{"compound": "C14H28CuN2O12S2", "space_group": "P-1, triclinic", "method": "r2SCAN+rVV10", "bulk over shear modulus": 2.62, "longitudinal sound speed [km/s]": 4.07, "transverse sound speed [km/s]": 2.05, "mean sound speed [km/s]": 2.30, "Debye temperature [K]": 328, "minimum lattice thermal conductivity [W/(m K)]": 1.0}
{"compound": "Lu2O2(O2)", "space_group": "C2/m, monoclinic", "method": "r2SCAN", "bulk over shear modulus": 2.23, "longitudinal sound speed [km/s]": 5.42, "transverse sound speed [km/s]": 2.87, "mean sound speed [km/s]": 3.21, "Debye temperature [K]": 416, "minimum lattice thermal conductivity [W/(m K)]": 1.2}
{"compound": "V4MoRu3", "space_group": "Pmmm, orthorhombic", "method": "r2SCAN", "remark": "metallic, and in good metals electrons carry most of the heat", "bulk over shear modulus": 2.30, "longitudinal sound speed [km/s]": 6.60, "transverse sound speed [km/s]": 3.46, "mean sound speed [km/s]": 3.87, "Debye temperature [K]": 483, "minimum lattice thermal conductivity [W/(m K)]": 1.3}
{"compound": "NdRh2Ge2", "space_group": "I4/mmm, tetragonal", "method": "r2SCAN", "remark": "metallic, and in good metals electrons carry most of the heat", "bulk over shear modulus": 1.87, "longitudinal sound speed [km/s]": 5.05, "transverse sound speed [km/s]": 2.82, "mean sound speed [km/s]": 3.14, "Debye temperature [K]": 356, "minimum lattice thermal conductivity [W/(m K)]": 0.86}
{"compound": "Co4Rh", "space_group": "I4/m, tetragonal", "method": "r2SCAN", "remark": "metallic, and in good metals electrons carry most of the heat", "bulk over shear modulus": 2.17, "longitudinal sound speed [km/s]": 5.93, "transverse sound speed [km/s]": 3.16, "mean sound speed [km/s]": 3.54, "Debye temperature [K]": 464, "minimum lattice thermal conductivity [W/(m K)]": 1.3}
{"compound": "Er2CoSi2", "space_group": "C2/m, monoclinic", "method": "r2SCAN", "remark": "metallic, and in good metals electrons carry most of the heat", "bulk over shear modulus": 1.43, "longitudinal sound speed [km/s]": 5.03, "transverse sound speed [km/s]": 3.03, "mean sound speed [km/s]": 3.35, "Debye temperature [K]": 379, "minimum lattice thermal conductivity [W/(m K)]": 0.89}
{"compound": "LaZr2Zn", "space_group": "P4mm, tetragonal", "method": "r2SCAN", "remark": "metallic, and in good metals electrons carry most of the heat", "bulk over shear modulus": 2.21, "longitudinal sound speed [km/s]": 3.88, "transverse sound speed [km/s]": 2.06, "mean sound speed [km/s]": 2.30, "Debye temperature [K]": 236, "minimum lattice thermal conductivity [W/(m K)]": 0.53}
{"compound": "ScNi4Zn2", "space_group": "I4/mmm", "method": "r2SCAN", "remark": "metallic, and in good metals electrons carry most of the heat", "bulk over shear modulus": 3.57, "longitudinal sound speed [km/s]": 5.25, "transverse sound speed [km/s]": 2.37, "mean sound speed [km/s]": 2.67, "Debye temperature [K]": 341, "minimum lattice thermal conductivity [W/(m K)]": 1.0}
{"compound": "Mn2Rh3In", "space_group": "Cmmm, orthorhombic", "method": "r2SCAN", "remark": "metallic, and in good metals electrons carry most of the heat", "bulk over shear modulus": 2.07, "longitudinal sound speed [km/s]": 5.35, "transverse sound speed [km/s]": 2.90, "mean sound speed [km/s]": 3.24, "Debye temperature [K]": 392, "minimum lattice thermal conductivity [W/(m K)]": 1.0}
{"compound": "Fe2HfF8", "space_group": "I-42m, tetragonal", "method": "r2SCAN+U", "bulk over shear modulus": 4.18, "longitudinal sound speed [km/s]": 5.34, "transverse sound speed [km/s]": 2.27, "mean sound speed [km/s]": 2.57, "Debye temperature [K]": 336, "minimum lattice thermal conductivity [W/(m K)]": 1.1}
{"compound": "Mn3GeC", "space_group": "Cmcm, orthorhombic", "method": "r2SCAN", "remark": "metallic, and in good metals electrons carry most of the heat", "bulk over shear modulus": 1.53, "longitudinal sound speed [km/s]": 5.84, "transverse sound speed [km/s]": 3.45, "mean sound speed [km/s]": 3.82, "Debye temperature [K]": 500, "minimum lattice thermal conductivity [W/(m K)]": 1.4}
{"compound": "Zr3TaRu4", "space_group": "R-3m", "method": "r2SCAN", "remark": "metallic, and in good metals electrons carry most of the heat", "bulk over shear modulus": 2.52, "longitudinal sound speed [km/s]": 5.49, "transverse sound speed [km/s]": 2.80, "mean sound speed [km/s]": 3.14, "Debye temperature [K]": 364, "minimum lattice thermal conductivity [W/(m K)]": 0.94}
{"compound": "ZrPdAuAl", "space_group": "P63mc", "method": "r2SCAN", "remark": "metallic, and in good metals electrons carry most of the heat", "bulk over shear modulus": 2.46, "longitudinal sound speed [km/s]": 4.93, "transverse sound speed [km/s]": 2.53, "mean sound speed [km/s]": 2.84, "Debye temperature [K]": 324, "minimum lattice thermal conductivity [W/(m K)]": 0.82}
{"compound": "TlHgAsS3", "space_group": "Cmce, orthorhombic", "method": "r2SCAN+rVV10", "bulk over shear modulus": 2.44, "longitudinal sound speed [km/s]": 2.63, "transverse sound speed [km/s]": 1.36, "mean sound speed [km/s]": 1.52, "Debye temperature [K]": 154, "minimum lattice thermal conductivity [W/(m K)]": 0.35}
{"compound": "TiPt3Zn2", "space_group": "P4/mmm, tetragonal", "method": "r2SCAN", "remark": "metallic, and in good metals electrons carry most of the heat", "bulk over shear modulus": 2.51, "longitudinal sound speed [km/s]": 4.58, "transverse sound speed [km/s]": 2.34, "mean sound speed [km/s]": 2.62, "Debye temperature [K]": 320, "minimum lattice thermal conductivity [W/(m K)]": 0.86}
{"compound": "Sc6BiSb2As3", "space_group": "C2/m", "method": "r2SCAN", "remark": "metallic, and in good metals electrons carry most of the heat", "bulk over shear modulus": 1.68, "longitudinal sound speed [km/s]": 5.01, "transverse sound speed [km/s]": 2.89, "mean sound speed [km/s]": 3.21, "Debye temperature [K]": 335, "minimum lattice thermal conductivity [W/(m K)]": 0.74}
{"compound": "La2Y2CSb2", "space_group": "I4/mmm, tetragonal", "method": "r2SCAN+rVV10", "remark": "metallic, and in good metals electrons carry most of the heat", "bulk over shear modulus": 2.00, "longitudinal sound speed [km/s]": 4.37, "transverse sound speed [km/s]": 2.39, "mean sound speed [km/s]": 2.67, "Debye temperature [K]": 264, "minimum lattice thermal conductivity [W/(m K)]": 0.56}
{"compound": "BaPd2Se4", "space_group": "P21/m, monoclinic", "method": "r2SCAN+rVV10", "bulk over shear modulus": 2.64, "longitudinal sound speed [km/s]": 3.33, "transverse sound speed [km/s]": 1.67, "mean sound speed [km/s]": 1.88, "Debye temperature [K]": 191, "minimum lattice thermal conductivity [W/(m K)]": 0.43}
{"compound": "rock-salt GeS", "space_group": "Fm-3m, cubic", "method": "r2SCAN", "bulk over shear modulus": 1.26, "longitudinal sound speed [km/s]": 5.62, "transverse sound speed [km/s]": 3.49, "mean sound speed [km/s]": 3.85, "Debye temperature [K]": 425, "minimum lattice thermal conductivity [W/(m K)]": 0.96}
{"compound": "Ba2Zr7O16", "space_group": "R-3, rhombohedral", "method": "r2SCAN", "bulk over shear modulus": 2.16, "longitudinal sound speed [km/s]": 7.16, "transverse sound speed [km/s]": 3.83, "mean sound speed [km/s]": 4.28, "Debye temperature [K]": 539, "minimum lattice thermal conductivity [W/(m K)]": 1.5}
{"compound": "Mn2O2Se", "space_group": "I4/mmm, tetragonal", "method": "r2SCAN", "remark": "metallic, and in good metals electrons carry most of the heat", "bulk over shear modulus": 2.27, "longitudinal sound speed [km/s]": 5.76, "transverse sound speed [km/s]": 3.04, "mean sound speed [km/s]": 3.40, "Debye temperature [K]": 425, "minimum lattice thermal conductivity [W/(m K)]": 1.2}
{"compound": "LuYO3", "space_group": "C2", "method": "r2SCAN", "bulk over shear modulus": 2.23, "longitudinal sound speed [km/s]": 5.90, "transverse sound speed [km/s]": 3.12, "mean sound speed [km/s]": 3.49, "Debye temperature [K]": 427, "minimum lattice thermal conductivity [W/(m K)]": 1.1}
{"compound": "CrGeNbO6", "space_group": "P42nm, tetragonal", "method": "r2SCAN+U", "bulk over shear modulus": 1.98, "longitudinal sound speed [km/s]": 8.36, "transverse sound speed [km/s]": 4.60, "mean sound speed [km/s]": 5.12, "Debye temperature [K]": 700, "minimum lattice thermal conductivity [W/(m K)]": 2.1}
{"compound": "Ag2AuF", "space_group": "P4/mmm, tetragonal", "method": "r2SCAN", "remark": "metallic, and in good metals electrons carry most of the heat", "bulk over shear modulus": 9.23, "longitudinal sound speed [km/s]": 3.35, "transverse sound speed [km/s]": 1.03, "mean sound speed [km/s]": 1.18, "Debye temperature [K]": 141, "minimum lattice thermal conductivity [W/(m K)]": 0.49}
{"compound": "Th(SeO3)2", "space_group": "P21/c, monoclinic", "method": "r2SCAN", "bulk over shear modulus": 1.71, "longitudinal sound speed [km/s]": 3.60, "transverse sound speed [km/s]": 2.07, "mean sound speed [km/s]": 2.30, "Debye temperature [K]": 274, "minimum lattice thermal conductivity [W/(m K)]": 0.69}
{"compound": "BiScCr2O6", "space_group": "R3, rhombohedral", "method": "r2SCAN+U", "bulk over shear modulus": 2.03, "longitudinal sound speed [km/s]": 6.55, "transverse sound speed [km/s]": 3.57, "mean sound speed [km/s]": 3.98, "Debye temperature [K]": 529, "minimum lattice thermal conductivity [W/(m K)]": 1.5}
{"compound": "Ca4Sb2Te", "space_group": "I-42d", "method": "r2SCAN+rVV10", "bulk over shear modulus": 1.59, "longitudinal sound speed [km/s]": 4.31, "transverse sound speed [km/s]": 2.52, "mean sound speed [km/s]": 2.80, "Debye temperature [K]": 268, "minimum lattice thermal conductivity [W/(m K)]": 0.54}
{"compound": "HgCdSeS", "space_group": "R3m, rhombohedral", "method": "r2SCAN+rVV10", "bulk over shear modulus": 4.14, "longitudinal sound speed [km/s]": 3.42, "transverse sound speed [km/s]": 1.46, "mean sound speed [km/s]": 1.65, "Debye temperature [K]": 164, "minimum lattice thermal conductivity [W/(m K)]": 0.39}
{"compound": "SnTe2Se6", "space_group": "C2/m, monoclinic", "method": "r2SCAN+rVV10", "bulk over shear modulus": 1.82, "longitudinal sound speed [km/s]": 3.03, "transverse sound speed [km/s]": 1.70, "mean sound speed [km/s]": 1.90, "Debye temperature [K]": 187, "minimum lattice thermal conductivity [W/(m K)]": 0.39}
{"compound": "anti-K2NiF4-type Sr4Sb2O", "method": "r2SCAN+rVV10", "bulk over shear modulus": 1.48, "longitudinal sound speed [km/s]": 4.25, "transverse sound speed [km/s]": 2.53, "mean sound speed [km/s]": 2.80, "Debye temperature [K]": 268, "minimum lattice thermal conductivity [W/(m K)]": 0.53}
{"compound": "Na2Eu2Ti3O10", "space_group": "I4/mmm", "method": "r2SCAN", "bulk over shear modulus": 1.96, "longitudinal sound speed [km/s]": 6.44, "transverse sound speed [km/s]": 3.55, "mean sound speed [km/s]": 3.96, "Debye temperature [K]": 513, "minimum lattice thermal conductivity [W/(m K)]": 1.4}
{"compound": "Sc4C2Sb", "space_group": "Cmcm, orthorhombic", "method": "r2SCAN", "remark": "metallic, and in good metals electrons carry most of the heat", "bulk over shear modulus": 1.61, "longitudinal sound speed [km/s]": 6.73, "transverse sound speed [km/s]": 3.93, "mean sound speed [km/s]": 4.36, "Debye temperature [K]": 502, "minimum lattice thermal conductivity [W/(m K)]": 1.2}